Simulation summary

Formula  Symmetry  Theory  Electronic density of states near the Fermi level (within about 0.2 eV) [states/eV per atom]  avg. Fermi velocity vF [10⁵ m/s]  Near-EF spin polarization [%]  Maximum site-projected spin moment [μ_B]
TiAu2  I4/mmm  WC  0.623  2.151  34.45  0.262